Simulation summary

At the HSE06-D3//r2SCAN+rVV10 level, adsorbed CH₃F on unpassivated Si(100) with a p(2×2) buckled-dimer reconstruction (intact molecule, surface coverage 0.85 nm^-2) (remark: the same calculation in r2SCAN+rVV10 missed its lab check) shows an adsorption energy (negative if bound) of -0.41 eV. According to r²SCAN, an O atom (bonded to 1 In, 1 Ga and 1 Zn; 2.71 Å from the defect) at an O vacancy holding two H (charge 0; as two H on metals; the missing O was bonded to 3 In and 1 Zn; nearest metals In at 2.0 Å, In at 2.2 Å, In at 2.3 Å, Zn at 3.1 Å and Ga at 3.6 Å) in amorphous In-Ga-Zn-O (In:Ga:Zn = 2:1:1) (remark: such values missed their lab check; a learned potential made the glass) has a quadrupole coupling C_Q of ¹⁷O of 5.62 MHz and a field-gradient asymmetry η of 0.54. According to r2SCAN+rVV10, a C atom (bonded to 3 F and C; C-F 1.33 to 1.38 Å, C-C 1.51 Å) of intact adsorbed hexafluoroacetylacetone (enol) on a-HfO₂ with OH coverage of 6.7 nm⁻² (coverage = 0.84/nm2) (remark: one small patch, and a learned potential made the glass; at best metastable, as a reacted form is lower; a bond of the surface opens) has a height above the adsorbate-free surface's top heavy atom of 0.8 Å. According to r2SCAN+rVV10//rev-vdW-DF2, Pt₂B (P6₃/mmc) (remark: not checked against measurements) has an energy of formation of -0.18 eV per atom. According to HSE06 ΔSCF on r2SCAN+rVV10 geometries, a surface Mg atom (bonded to 5 O, and to N of the adsorbate; 1.1 Å below the adsorbate-free surface's top heavy atom; one of 3 alike) beside the adsorbed product of the step OH* + aniline → NHPh* + H2O on MgO with a hydroxylated (111) face carrying bridging OH at an areal density of 13.1 nm⁻² (coverage = 1.09/nm2) (remark: its calibration, in a metal, may not carry over; the product may have lower forms) has a core-level Mg 2p3/2 binding energy (from the vacuum level of the adsorbate-free surface, calibrated to one measured line) of 51.68 eV. According to HSE, O on N's site next to a vacancy of Al in wurtzite AlN (P63mc) (charge 0, spin 1, about Cs symmetry, nucleus: Al with 4 N at 1.82 to 1.92 Å, 3.14 Å from the atom with the most spin, mean of 2 alike) (remark: the isotropic part lacks core polarization) has a principal ²⁷Al hyperfine value (smallest in size) of -4.25 MHz, a principal ²⁷Al hyperfine value (middle in size) of -4.56 MHz and a principal ²⁷Al hyperfine value (largest in size) of -5.13 MHz. According to r²SCAN, In-site Ni in cubic diindium trioxide (6-coordinate In site, mean In–O bond length 2.18 Å, spin-only moments 1 μB (charge 0) and 2 μB (charge -1)) (remark: the host also self-traps holes; such energies were too low in their lab check) has a vertical emission energy if radiative (hole capture at charge -1) of 0.47 eV. According to r²SCAN, O solute atom in the Σ9 (114)/[1-10] symmetric tilt GB of face-centred cubic Rh (one segregated atom for every 1.23 nm² of boundary) (remark: this method missed its lab check) has a segregation energy from an interstitial site in bulk Rh (negative if bound) (most stable site) of -1.24 eV. At the HSE06 on r2SCAN+rVV10 geometries level, a substrate-free ZrO₂ film 5 cation layers thick, cut parallel to the (110) plane of the monoclinic P21/c crystal (pristine surface) (remark: this method missed its lab check; the k-mesh can miss a band edge) shows an ionisation energy (from the bulk band edge, face with the higher vacuum level) of 6.82 eV and an ionisation energy (from the bulk band edge, face with the lower vacuum level) of 6.79 eV. According to r2SCAN+rVV10, a surface Al atom (bonded to 6 O; 3.6 Å below the adsorbate-free surface's top heavy atom) beside reacted F2 (split into 2 × F (on Al)) on a-Al₂O₃ with OH coverage of 7.2 nm⁻² (coverage = 0.90/nm2) (remark: one small patch, and a learned potential made the glass; the surface is metastable, as it has a lower form; other products may be lower) has a shortest bond length Al-O of 1.77 Å and a longest bond length Al-O of 2.22 Å. At the transition-state theory on r2SCAN+rVV10 level, MoO2Cl2 adsorbed on a full inhibitor layer of 1,3-dimethylimidazol-2-ylidene (bound by IMe → C5H7N2* + ½ H2; 2.6 per nm²), less one molecule per cell, on Mo(110) (clean surface) (in-plane cell area 1.54 nm², pressure of the gas 10 Pa) (remark: not checked against measurements; its electronic state is in doubt; with estimated vibrations) shows a log10 of the equilibrium fractional coverage by the intact molecule, ignoring reactions (400 °C) of 0.0. At the HSE level, wurtzite GaN containing 41.7 at.% scandium relative to total cations (stress-free, Ga₂₈Sc₂₀N₄₈ SQS supercell, one configuration, monodomain) (remark: not checked against measurements) shows a piezoelectric constant e33 of 1.87 C/m², a piezoelectric constant e31 of -0.54 C/m², a piezoelectric constant e15 of -0.22 C/m² and a piezoelectric constant e31,f of a clamped film of -1.66 C/m².